When a neutral Ge atom on In's site in clean (10-10) surface of InN (1.61 nm² cell) is calculated with rev-vdW-DF2//r2SCAN+rVV10 (remark: r2SCAN+rVV10 missed its lab check), the ΔE_seg(L6→L1, the top layer), negative for favourable segregation is -0.03 eV, the E_seg(6→2), negative = favourable is -0.66 eV, the subsurface segregation energy from layer 6 to layer 3, negative if favored is 0.04 eV and the ΔE(6→4), negative when favorable is -0.13 eV.